Calculated properties

With GGA-PBEsol, we obtain for Ba3O9Ti2Zr (space group P-3m1) an E_f of -3.28 eV/atom.
Calculations on MoSi6TiZr (space group P2) with WC yield an E_f of -0.60 eV/atom.